Computed values

hybrid DFT (HSE06) predicts that a two-dimensional structure of Sn4SO3 (remark: doubtful: it includes the strain energy of another functional's geometry) has an energy of mixing from SnO and SnS as such sheets of 104.3 meV/atom. DFT-PBE predicts that a two-dimensional structure of Sn2SO (remark: doubtful: it includes the strain energy of another functional's geometry) has an energy of mixing from SnO and SnS as such sheets of 93.62 meV/atom.